Formula & Symmetry & System & Theory & Result & experiment \\
\hline
CrVBi$_{2}$ intermetallic & P$\bar{3}$m1 & -0.8% (0001) biaxial strain & DFT (PBEsol) & a-axis lattice constant 4.023 Å; cell parameter along the c axis 6.162 Å; density 10.01 g/cm^3; mean NN distance 2.780 Å; shortest bond length from Bi to its first coordination sphere 2.772 Å; maximum distance from Bi to its first-shell neighbors 2.802 Å & - \\
Fe$_{7}$Co intermetallic & Im$\bar{3}$m & - & DFT (PBE) & a-axis lattice constant 5.700 Å; density 8.067 g/cm^3; mean NN distance 2.468 Å & - \\
alpha-MgH$_{2}$ & - & - & DFT (PBEsol) & a-axis lattice constant 4.476 Å; cell parameter along the c axis 3.008 Å; density 1.450 g/cm^3; mean NN distance 1.927 Å; closest interatomic contact involving magnesium 1.927 Å & a = 4.501, c = 3.01 Å (α, rutile), density 1.45 g/cm³ (tetragonal, 298 K) \\
Ag$_{2}$Cd intermetallic & I4/mmm & -1.5% (001) biaxial strain & DFT (PBEsol) & a-axis lattice constant 3.335 Å; cell parameter along the c axis 9.447 Å; density 10.37 g/cm^3; mean NN distance 2.825 Å; shortest bond length from Cd to its first coordination sphere 2.846 Å; maximum distance from Cd to its first-shell neighbors 3.335 Å & - \\
ordered TaNbCTe$_{0.5}$S$_{0.5}$ & Pmm2 & - & DFT (PBE) & a-axis lattice constant 3.108 Å; unit-cell edge length b 3.235 Å; cell parameter along the c axis 11.88 Å; density 10.16 g/cm^3; mean NN distance 2.393 Å; shortest bond length from C to its first coordination sphere 2.251 Å & - \\
CdCa$_{2}$GeO$_{5}$ & Pmm2 & - & DFT (PBE) & a-axis lattice constant 3.296 Å; unit-cell edge length b 9.111 Å; cell parameter along the c axis 6.127 Å; density 3.115 g/cm^3; mean NN distance 1.992 Å; shortest bond length from Cd to its first coordination sphere 2.103 Å & - \\
Sn9Si3O16 & C222 & - & r2SCAN meta-GGA & a-axis lattice constant 11.73 Å; unit-cell edge length b 11.98 Å; cell parameter along the c axis 5.727 Å; density 5.811 g/cm^3; mean NN distance 1.913 Å; shortest bond length from Si to its first coordination sphere 1.761 Å & - \\
51R-SiC & R3m & - & r2SCAN meta-GGA & a-axis lattice constant 3.078 Å; cell parameter along the c axis 128.4 Å; density 3.225 g/cm^3; mean NN distance 1.884 Å; closest interatomic contact involving silicon 1.883 Å & a = 3.08, c = 129 Å (51R), density 3.218 g/cm³ (51R, 300 K) \\